Simulation summary

r²SCAN predicts that pyrochlore calcium pyroantimonate has a density of 5.23 g/cm³, an energy above competing phases of 27 meV/atom and a cohesive energy of 4.98 eV/atom.
r²SCAN predicts that Ti2Ge (space group P-62m) has a density of 5.73 g/cm³, an energy above competing phases of -4 meV/atom, a cohesive energy of 5.08 eV/atom and a states at Fermi level of 0.55 per eV per atom.
vdW-DF-cx predicts that CuPtBa$_{2}$ (space group P6$_{3}$/mmc) has a density of 6.38 g/cm³, an energy above competing phases of 34 meV/atom and a states at Fermi level of 1.11 per eV per atom.
r²SCAN gives WZr$_{3}$N$_{6}$ (space group Cmc2$_{1}$) a density of 7.19 g/cm³, an energy above competing phases of -11 meV/atom and a cohesive energy of 6.79 eV/atom.
r²SCAN predicts that Sn$_{2}$NiSc$_{3}$ (space group Pnma) has a density of 5.63 g/cm³, an energy above competing phases of 41 meV/atom, a cohesive energy of 4.54 eV/atom and a states at Fermi level of 0.40 per eV per atom.
r2SCAN+rVV10 gives YRhO3 (space group Pnma) a density of 7.05 g/cm³, an energy above competing phases of -54 meV/atom and a cohesive energy of 6.24 eV/atom.
r²SCAN gives Ti$_{3}$Bi$_{2}$La$_{2}$O$_{12}$ (space group Aea2) a density of 7.00 g/cm³, an energy above competing phases of -10 meV/atom and a cohesive energy of 6.19 eV/atom.
r²SCAN gives Cr$_{4}$Al$_{3}$Mg$_{4}$BiS$_{16}$ (space group P2/m) a density of 3.35 g/cm³, an energy above competing phases of 34 meV/atom and a cohesive energy of 4.11 eV/atom.
r²SCAN predicts that In$_{5}$As$_{3}$Se$_{3}$ (space group Pmm2) has a density of 5.27 g/cm³, an energy above competing phases of 11 meV/atom and a cohesive energy of 3.08 eV/atom.
r²SCAN predicts that MnGe$_{2}$Se$_{4}$ (space group Ama2) has a density of 4.85 g/cm³, an energy above competing phases of 135 meV/atom and a cohesive energy of 3.35 eV/atom.
r2SCAN+rVV10 gives ZnSbO2Cl (space group P21/m) a density of 5.23 g/cm³, an energy above competing phases of 13 meV/atom and a cohesive energy of 3.76 eV/atom.
r²SCAN predicts that CaTm2O4 (space group Cmcm) has a density of 7.80 g/cm³ and an energy above competing phases of 56 meV/atom.
r2SCAN+rVV10 predicts that NdTaO4 (space group C2/c) has a density of 8.20 g/cm³ and an energy above competing phases of -67 meV/atom.
r²SCAN predicts that ordered CuIn$_{0.5}$Ga$_{0.5}$Te$_{2}$ (space group I$\bar{4}$) has a density of 5.93 g/cm³, an energy above competing phases of 4 meV/atom and a cohesive energy of 3.11 eV/atom.
r²SCAN gives TiMn2B4 (space group Immm) a density of 5.61 g/cm³, an energy above competing phases of 31 meV/atom, a cohesive energy of 5.84 eV/atom and a states at Fermi level of 0.26 per eV per atom.
r2SCAN+rVV10 gives Hf$_{3}$N$_{2}$ (space group P6$_{3}$mc) a density of 13.61 g/cm³, an energy above competing phases of 45 meV/atom, a cohesive energy of 7.56 eV/atom and a states at Fermi level of 0.34 per eV per atom.
r²SCAN predicts that Zr$_{30}$Hf$_{6}$C$_{36}$O (space group Pm) (nonmagnetic calculation) has a density of 7.50 g/cm³, a cohesive energy of 7.67 eV/atom and a states at Fermi level of 0.161 per eV per atom.
r²SCAN gives C15 CaPd2 (space group Fd-3m) a density of 7.45 g/cm³, a cohesive energy of 4.14 eV/atom and a states at Fermi level of 0.553 per eV per atom.
r²SCAN predicts that RhAsPo (space group P2$_{1}$3) has a density of 10.15 g/cm³ and a cohesive energy of 3.87 eV/atom.
As measured, K2MnO4 (Pnma) has a density of 2.8 g/cm³ (296 K). r2SCAN+U predicts that K2MnO4 (space group Pnma) has a density of 2.86 g/cm³ and an energy above competing phases of -5 meV/atom.
r²SCAN predicts that WHf$_{7}$Zn$_{16}$O$_{32}$ (space group C2/m) has a density of 7.01 g/cm³, an energy above competing phases of 89 meV/atom and a cohesive energy of 5.37 eV/atom.
Experiment gives Sb (R-3m) a density of 6.69 g/cm³ (hexagonal, 293 K) and a cohesive energy of 2.7 eV per atom (0 K). r²SCAN predicts that rhombohedral Sb (space group R-3m) has a density of 6.40 g/cm³, a cohesive energy of 2.55 eV/atom and a states at Fermi level of 0.067 per eV per atom.
r²SCAN predicts that BiRhNa (space group P4/nmm) has a density of 8.01 g/cm³, an energy above competing phases of 25 meV/atom, a cohesive energy of 3.22 eV/atom and a states at Fermi level of 0.75 per eV per atom.
In experiments on SrSnO3 (orthorhombic, Pnma), the density is 6.56 g/cm³ (powder, X-ray density). r²SCAN predicts that strontium stannate (space group R$\bar{3}$) has a density of 5.74 g/cm³, an energy above competing phases of 64 meV/atom and a cohesive energy of 5.13 eV/atom.